First-principles data

Formula & Space group & System & Functional & Remark & Result \\
\hline
reaction Cu(CF3C(O)CC(CF3)O)(vtms)* → Cu(vtms)* + CF3C(O)CC(CF3)O* on Al-terminated θ-CuAl2(001) & - & vtms: vinyltrimethylsilane, SiC5H12 & harmonic transition-state theory on RPBE//rev-vdW-DF2 & - & log10 of the rate constant of the forward reaction in s⁻¹ at 200 °C 6.4; log10 of the rate constant of the forward reaction in s⁻¹ at 300 °C 7.7; log10 of the rate constant of the forward reaction in s⁻¹ at 400 °C 8.6; common logarithm of the rate constant of the back reaction in s⁻¹ per site, at 300 °C and unit coverages -0.4 \\
a-InGaZnO$_4$ (low density, 5.24 g/cc) & - & Ga atom (neighbours O at 1.81, 1.81 and 1.88 Å; nearest metal Zn at 2.54 Å; 3.49 Å from the defect) at an O vacancy holding one H (charge 0; as H on metal; the missing O was bonded to 1 In and 2 Zn; nearest metals Zn at 1.9 Å, In at 2.4 Å, Zn at 2.9 Å, Ga at 3.1 Å and Ga at 3.4 Å) & HSE06 on r²SCAN geometries & not checked against measurements; a learned potential made the glass; the structure isn't a minimum in HSE06; this method's Ga and In couplings were 30 to 70% too small in two measured radicals; the isotropic part lacks core polarization; this form is never the stable one in HSE06 & ⁶⁹Ga isotropic HFC constant 911 MHz; ⁶⁹Ga principal hyperfine coupling (smallest in magnitude) 837 MHz; ⁶⁹Ga hyperfine tensor eigenvalue of second-largest magnitude 839 MHz; ⁶⁹Ga hyperfine coupling A$_{zz}$ (largest-magnitude principal value) 1058 MHz \\
amorphous phase of In-Ga-Zn-O with 5:1:3 cation stoichiometry & - & In atom (neighbours O at 2.11, 2.13, 2.15, 2.29, 2.31 and 2.36 Å; nearest metal Ga at 3.02 Å; 2.77 Å from the defect) at interstitial H (charge +1; as a hydroxyl; nearest metals Zn at 2.4 Å, In at 2.7 Å, Ga at 2.8 Å, In at 2.8 Å and Zn at 3.0 Å) & r2SCAN & such values missed their lab check, which had only other elements; a learned potential made the glass & ¹¹⁵In quadrupolar coupling constant C_Q 132 MHz; η$_Q$ 0.54 \\
GaMe3 adsorbed on hydroxylated monoclinic HfO2(001), with 7.6 bridging OH per nm² & - & intact molecule, surface coverage 0.95 nm^-2 & RPBE-D3//r²SCAN+rVV10 & not checked against measurements & adsorption energy E$_{ads}$ (negative = exothermic) -0.83 eV \\
Si–N bond cleavage by OH⁻ at SiF$_2$-NH in the SiF$_2$NH(SiH$_2$NH)$_2$ ring (silicon nitride cluster model) in aqueous solution & - & with 3 extra explicit water molecules and 1 M etchant, via an associative route & PBE0-D3(BJ)/SMD//B3LYP-D4 & this method missed its lab check & relative Gibbs energy of the pre-reactive complex (25 °C, separated reactants as zero) 25.4 kJ mol⁻¹; first transition-state free energy referenced to the reactants at infinite separation (silicon–oxygen bond formation, 25 °C) 59.0 kJ mol⁻¹; relative free energy ΔG of the adduct IM1 at 25 °C (separated reactants taken as zero) -18.7 kJ mol⁻¹; Gibbs free energy of the second transition state (H transfer) relative to the separated reactants at 25 °C 10.6 kJ mol⁻¹; free energy of intermediate 2 (an adduct) with respect to the isolated reactants at 25 °C 8.7 kJ mol⁻¹; free energy of the product complex with respect to the isolated reactants at 25 °C -67.4 kJ mol⁻¹ \\
gaseous In(C5Me5)Me⁺ & - & singlet, cation of: methyl(pentamethylcyclopentadienyl)indium & ωB97X-D3(BJ) & - & zero-point vibrational energy (ZPVE) 7.077 eV \\
the gas-phase reaction [CuEt]2 → 2 CuEt & - & - & ωB97M-V//PBE0-D3(BJ) in PySCF & not checked against measurements; unsure, as CCSD(T) disagrees; the dimer is a loose pair & dissociation enthalpy at 298 K 112.6 kJ mol⁻¹ \\
zinc-blende GaSb & F-43m & Mg-for-Ga substitution, using elemental reference phases for the atomic chemical potentials & r²SCAN+rVV10 with HSE06 band edges & an unsure finite-size correction; not checked against measurements & defect formation energy at mid-gap 0.02 eV; energetically most favorable charge state, Fermi level halfway between VBM and CBM -1 e \\
gaseous Ga(vinyl)2 & - & name: divinylgallium & r²SCAN-D4//ωB97X-D3(BJ) & not checked against measurements & IP_vert 7.22 eV; adiabatic ionization potential 6.10 eV; electron affinity at the fixed neutral geometry 0.65 eV; EA_ad 1.19 eV; vertical detachment energy of the anion 1.56 eV \\
the reaction CHCHCHCCH* + O* → CHCCHCHC* + OH* on Ru(10-11) & - & - & harmonic transition-state theory on RPBE//rev-vdW-DF2 & - & base-10 logarithm of the per-site forward rate constant in s⁻¹ at 200 °C and unit coverages 0.6; base-10 logarithm of the per-site forward rate constant in s⁻¹ at 300 °C and unit coverages 2.8; base-10 logarithm of the per-site forward rate constant in s⁻¹ at 400 °C and unit coverages 4.4; common logarithm of the rate constant of the back reaction in s⁻¹ per site, at 300 °C and unit coverages 4.3 \\
gas-phase electron-impact dissociative ionization RuO$_2$Br + e⁻ → Br⁺ + RuO$_2$ + 2e⁻ & - & - & ωB97M-V//ωB97X-D3(BJ) & not checked against measurements & thermodynamic threshold energy at 0 K 14.16 eV \\
β-Ga$_2$O$_3$(001) slab in vacuum (6 cation layers, bulk space group C2/m) & - & indexed on a 12.2 × 3.0 × 5.8 Å cell, 2×1 cell, with 1 × (O replaced by 2 F) on each face per 37 Å² cell & r²SCAN+rVV10 & not checked against measurements & interlayer spacing between cation layers 1 and 2 (numbered from the surface, averaged over both faces) 2.718 Å; interlayer spacing between cation layers 2 and 3 (numbered from the surface, averaged over both faces) 2.933 Å; interlayer spacing between cation layers 3 and 4 (numbered from the surface, averaged over both faces) 2.715 Å \\